Computed values

Task: estimate the DFT (r2SCAN) result for a Ga atom (bonded to 4 O; 3.68 Å from the defect) at interstitial H (charge -1; as a hydroxyl; nearest metals Ga at 2.4 Å, Ga at 2.7 Å, In at 2.7 Å, Ga at 2.9 Å and Ga at 3.6 Å) in amorphous In-Ga-O with In:Ga = 1:5 (remark: such values missed their lab check; a learned potential made the glass; metals trap two of the electrons, and in HSE06 such forms are almost never as stable as charge +1; includes a lasting rearrangement of the glass).
Answer: NQCC C_Q for Ga-71 15.8 MHz and quadrupolar asymmetry 0.58

Q: What does B3LYP-D4/C-PCM with no outer waters give for aqueous [GeF6]²⁻ (octahedral, singlet)?
A: The maximum harmonic frequency ω_max is 572 1/cm.

Task: estimate the LAK on r²SCAN geometries result for an O atom (bonded to 3 In and 1 Ga; 2.83 Å from the defect) at an O vacancy holding one H (charge -1; as H on metal; the missing O was bonded to 2 In, 1 Ga and 1 Zn; nearest metals Zn at 1.9 Å, In at 2.0 Å, In at 2.5 Å, Ga at 2.6 Å and Zn at 3.2 Å) in amorphous In-Ga-Zn oxide (In:Ga:Zn = 2:1:2) (remark: such values missed their lab check; a learned potential made the glass; metals trap two of the electrons, and in HSE06 such forms are almost never as stable as charge +1).
Answer: ¹⁷O quadrupolar coupling constant C_Q -1.29 MHz

Task: estimate the LAK on r²SCAN geometries result for a Zn atom (neighbours O at 1.92, 1.95, 2.06 and 2.07 Å; H at 1.90 Å; nearest metal Zn at 3.04 Å; 1.9 Å from the defect) at interstitial H (charge 0; as H on metal; nearest metals Zn at 1.8 Å, Zn at 1.9 Å, In at 2.0 Å, Zn at 2.4 Å and Ga at 3.2 Å) in amorphous 2:1:1 indium-gallium-zinc oxide (remark: a learned potential made the glass; this form is never the stable one in HSE06).
Answer: atomic s spin population ρs in the PAW sphere -0.004 electrons, p component of the local spin magnetization in the PAW sphere -0.004 electrons and nd↑ − nd↓ in the atom's PAW sphere 0.039 electrons

Q: What does PBEsol + Landauer transport give for Zn segregated to the Σ3 (111)[1-10] symmetric tilt GB in body-centred cubic Mo (Mo-site substitution, solute areal density 2.91 nm⁻²) (remark: the same calculation in r2SCAN missed its lab check on pure metals' clean boundaries; may not be converged)?
A: The solute contribution to the specific grain boundary resistance is 0.054 fΩ m², the area-normalized resistance is 0.827 fΩ m², the mean electron reflection probability is 50.9 % and the areal Landauer conductance is 0.6153 ×10¹⁵ S/m².

Q: What does PBEsol with spin–orbit coupling + Landauer transport give for the contact between the (110) face of body-centered cubic tungsten and the (0001) face of TaSi₂ in the C40 structure (listed bottom to top, common cell with 11:4 surface unit cells, peak strain 1.9%, successive crystals' close-packed directions rotated 11°) (remark: the same calculation in r2SCAN missed its lab check on sharp joins of pure metals; an idealized interface)?
A: The area-normalized resistance is 3.09 fΩ m², the mean electron reflection probability for incidence from the lower W is 74.3 %, the R̄ for electrons incident from the upper TaSi₂ is 43.8 % and the areal Landauer conductance is 0.1910 ×10¹⁵ S/m².

Q: What does r²SCAN+rVV10 give for the etch step (*O)3Si(CH3) + HF(g) + H2O(g) → (*O)2SiF(CH3) + *OH + H2O(g) (HF breaking the Si-O back bond, with H2O as the proton's relay) on amorphous SiO₂ with a surface Si-CH₃ density of 4.1 nm⁻² (Si center with bond distances of 1.62, 1.64 and 1.67 Å to O and 1.85 Å to C before reaction, 1.62 Å bond cleaved, 1.45 nm² simulation cell) (remark: one patch of a glass that a learned potential made; one site of one small amorphous model; charges from the smooth valence density)?
A: The Bader charge QB (reacting Si, TS) is 3.12 e and the Bader charge QB (reacting F, TS) is -0.84 e.

Task: estimate the HSE06 (relaxed in HSE06) result for O-site vacancy in 1:2 In:Zn amorphous oxide (cation atomic ratio) (site mean) (remark: a learned potential made the glass; probably too shallow; leaves out levels buried in the valence band, so may be too shallow; some of its traps are shallow in r2SCAN, and may ionise in a larger cell).
Answer: filled Kohn-Sham defect level relative to the conduction band minimum, charge 0 -1.08 eV

Task: estimate the r²SCAN+rVV10 result for the reaction [C2H6N]* + Mo(PhEt)2 → [C2H6N]Mo(PhEt)* + PhEt (Mo(PhEt)2 = bis(ethylbenzene)molybdenum) at a full inhibitor layer of bis(dimethylamino)dimethylsilane (bound by SiMe2(NMe2)2 → SiC4H12N* + C2H6N*; 1.1 per nm²), less one molecule per cell, on bare TiN(100) (1.78 nm² cell) (remark: not checked against measurements; a structure isn't fully relaxed; the separated products may be too high).
Answer: energy of the separated products relative to the separated reactants -0.63 eV

Q: What does TASK give for interstitial C near the interface of SiO2 on 4H-SiC(11-20) (2.2 Å into the amorphous SiO2 from interface 1, bonded to 1 O + 1 Si at charge +2, bonded to 1 O + 2 Si at charge -2) (remark: one site in one model; one charge is only metastable; includes a wider rearrangement of the stack; not converged with the cell's size; the same calculation in HSE06 missed its lab check)?
A: The ε(-1/-2) − E_VBM, 4H-SiC is 3.88 eV.

Q: What does rev-vdW-DF2 give for adsorbed CH₃CH₂CH₂CH₃ on Si-terminated Mo₃Si(110)?
A: The longest C–C bond in the adsorbed species is 1.53 Å.

Q: What does B2GP-PLYP-D3(BJ)//ωB97X-D3(BJ) give for the vapor-phase elimination of atomic H from SnH(OH)₂ to give Sn(OH)₂ (remark: not checked against measurements)?
A: The energy required to break the bond at T = 0 K is 0.77 eV.